Simulation summary

In2GaAsPSb in P1 was studied in LDA (remark: doubtful: it includes the strain energy of another functional's geometry), where its ΔE_mix vs. Cm In2GaAs2Sb and Cm In2GaP2Sb equals -3.596 meV per atom.